Formula	Case	Method	Remark	Result
a free-standing (101) film of 8 cation layers cut from polar orthorhombic (Pca21) Hf0.5Zr0.5O2	polar axis c, Hf and Zr in alternate planes, with 1 NH3 taken up on each face per 37 Å² cell	PBEsol on r²SCAN+rVV10 geometries	not checked against measurements; includes the effect of the field from its faces' net charge; it may have no barrier to the lower form; only metastable	surface excess energy per unit area relative to the parent crystal and gaseous NH₃ at 0 K, averaged over both sides 1.161 J/m^2; energy with respect to the bulk monoclinic (P21/c) phase and isolated NH₃ at 0 K 388.6 meV per cation
Pca2_1 ZrO₂ (111) slab in vacuum (5 cation layers)	polar axis along c, 1 HCl adsorbed on each surface per 46 Å² cell	one-shot HSE06 on r²SCAN+rVV10 orbitals and geometries	not checked against measurements; includes the effect of the field from its faces' net charge; it may have no barrier to the lower form; only metastable	surface excess energy per unit area relative to the parent crystal and gaseous HCl at 0 K, averaged over both sides 0.641 J/m^2; average adsorption energy E_ads per HCl molecule, referenced to the clean slab (negative if favourable) -1.728 eV
a free-standing (0001) film of 6 cation layers cut from wurtzite (P63mc) ZnO	2×2 cell, with 1 × (Cl⁻ added on the positive face and H⁺ added on the negative face) per 36 Å² cell	PBEsol on r²SCAN+rVV10 geometries	not checked against measurements; unsure, as the film's gap is nearly or fully closed in r2SCAN+rVV10; includes the effect of the field from its faces' net charge	surface excess energy per unit area relative to the parent crystal and gaseous HCl at 0 K, averaged over both sides 0.724 J/m^2; energy relative to bulk wurtzite (P63mc) and isolated HCl at 0 K 136.1 meV per cation
5-cation-layer unsupported (011) slab of polar Pmn2_1 HfO₂	indexed on a 3.4 × 5.1 × 3.8 Å cell, at -3% biaxial strain, bare, faces named by its polarization as cut	r²SCAN+rVV10	not checked against measurements; the film left that phase as it relaxed, and what it became depends on the search	(E_slab − N·E_bulk)/(2A), with E_bulk at the same strain as the slab 1.098 J/m^2; energy relative to the unstrained bulk monoclinic (P21/c) phase 472.8 meV per cation; E_vac(P+ face) − E_vac(P− face) 0.00 eV